First-principles data

[GGA-PBEsol] CsCaN3O6 (R3), neutral Ca vacancy, 44-atom cell, from the pure elements: defect formation energy = 8.37 eV